Simulation summary

| crystal | symmetry | case | method | remark | d(vac–Al) for the 4 Al atoms closest to the vacancy [Å] |
|---|---|---|---|---|---|
| zinc blende AlAs | F-43m, no. 216 | V_As, net charge +1 e | r2SCAN | a lower structure may have been missed; this charge state may not be the stable one | 2.39 |